compound	space group	functional	result
Ga1 N1 Pt1 Sr2	P2_1/m, monoclinic	DFT (r2SCAN)	resistivity times mean free path along worst axis 58.9 ×10⁻¹⁶ Ω m²
Au8 Mg1 Sn2	Immm, orthorhombic	DFT (r2SCAN)	resistivity times mean free path along worst axis 16.8 ×10⁻¹⁶ Ω m²
Mn5 Sb4	P-6m2, hexagonal	DFT (r2SCAN)	resistivity times mean free path along worst axis 26.9 ×10⁻¹⁶ Ω m²; spin polarisation of current 74 %
HfMnNi6	P4/mmm	DFT (r2SCAN)	resistivity times mean free path along worst axis 29.2 ×10⁻¹⁶ Ω m²; spin polarisation of current 33 %
Mn2 Pt9 Zn1	P4/mmm, tetragonal	DFT (r2SCAN)	resistivity times mean free path along worst axis 11.5 ×10⁻¹⁶ Ω m²; spin polarisation of current -4 %
Rh2 Si1 Zr1	Cmcm, orthorhombic	DFT (r2SCAN)	resistivity times mean free path along worst axis 26.1 ×10⁻¹⁶ Ω m²
Ag3 Ba3 Zn8	Immm, orthorhombic	DFT (r2SCAN)	resistivity times mean free path along worst axis 30.7 ×10⁻¹⁶ Ω m²
Mn1 Pd1 Rh1 Sn1	I-4m2, tetragonal	DFT (r2SCAN)	resistivity times mean free path along worst axis 36.0 ×10⁻¹⁶ Ω m²
Ca2 In1 Zn2	Cmmm, orthorhombic	DFT (r2SCAN)	resistivity times mean free path along worst axis 31.9 ×10⁻¹⁶ Ω m²
Pd2 Pt1 Rh1	P4/mmm, tetragonal	DFT (r2SCAN)	resistivity times mean free path along worst axis 8.23 ×10⁻¹⁶ Ω m²; spin polarisation of current 5 %
Ga1 Nb2 Ta1	P4/mmm, tetragonal	DFT (r2SCAN)	resistivity times mean free path along worst axis 19.7 ×10⁻¹⁶ Ω m²
Cu2 Ga1 Y1 Zn1	Imm2, orthorhombic	DFT (r2SCAN)	resistivity times mean free path along worst axis 11.3 ×10⁻¹⁶ Ω m²
Ag1 Al3 Zn6	P-3m1, trigonal	DFT (r2SCAN)	resistivity times mean free path along worst axis 10.9 ×10⁻¹⁶ Ω m²
Co1 Fe3 Zr2	P6_3/mmc, hexagonal	DFT (r2SCAN)	resistivity times mean free path along worst axis 18.7 ×10⁻¹⁶ Ω m²; spin polarisation of current 28 %
Ca1 Ir2 Sc1 Ti1	I-4m2, tetragonal	DFT (r2SCAN)	resistivity times mean free path along worst axis 25.9 ×10⁻¹⁶ Ω m²
LaRhPdIn2	P4/nmm	DFT (r2SCAN)	resistivity times mean free path along worst axis 25.2 ×10⁻¹⁶ Ω m²
YThPt6	P4/mmm	DFT (r2SCAN)	resistivity times mean free path along worst axis 24.0 ×10⁻¹⁶ Ω m²
Sc3SnTe2	C2/m	r²SCAN+rVV10	resistivity times mean free path along worst axis 25.2 ×10⁻¹⁶ Ω m²
Sc8P3NS3	R-3m	DFT (r2SCAN)	resistivity times mean free path along worst axis 23.3 ×10⁻¹⁶ Ω m²
La3BiS2	P-3m1	r²SCAN+rVV10	resistivity times mean free path along worst axis 51.4 ×10⁻¹⁶ Ω m²
Y5Mg4Zn	P4/mmm	DFT (r2SCAN)	resistivity times mean free path along worst axis 21.7 ×10⁻¹⁶ Ω m²; spin polarisation of current 13 %
Ag1 Sb2 Y1	P4/nmm, tetragonal	DFT (r2SCAN)	resistivity times mean free path along worst axis 76.6 ×10⁻¹⁶ Ω m²
Ca1 Ni2 Zn2	I4/mmm, tetragonal	DFT (r2SCAN)	resistivity times mean free path along worst axis 21.0 ×10⁻¹⁶ Ω m²
La6 Ru3 Te1	P2_1/m, monoclinic	DFT (r2SCAN)	resistivity times mean free path along worst axis 62.1 ×10⁻¹⁶ Ω m²
LiZnGe	P-6m2	DFT (r2SCAN)	resistivity times mean free path along worst axis 57.5 ×10⁻¹⁶ Ω m²
Ga1 Sb3 Ti2	P-4m2, tetragonal	DFT (r2SCAN)	resistivity times mean free path along worst axis 82.5 ×10⁻¹⁶ Ω m²
Fe1 Ge1 Ni2	P2_1/m, monoclinic	DFT (r2SCAN)	resistivity times mean free path along worst axis 53.8 ×10⁻¹⁶ Ω m²
La2 Pt6 Si1	C2/m, monoclinic	DFT (r2SCAN)	resistivity times mean free path along worst axis 24.8 ×10⁻¹⁶ Ω m²
Ge1 P1 Y2	Cmcm, orthorhombic	DFT (r2SCAN)	resistivity times mean free path along worst axis 50.9 ×10⁻¹⁶ Ω m²
Ba1 Ga6 Ir4	P-6m2, hexagonal	DFT (r2SCAN)	resistivity times mean free path along worst axis 26.2 ×10⁻¹⁶ Ω m²
Ge1 S1 U1	P4/nmm, tetragonal	DFT (r2SCAN)	resistivity times mean free path along worst axis 512 ×10⁻¹⁶ Ω m²
Ag1 Cu4 Pd4	P-1, triclinic	DFT (r2SCAN)	resistivity times mean free path along worst axis 14.3 ×10⁻¹⁶ Ω m²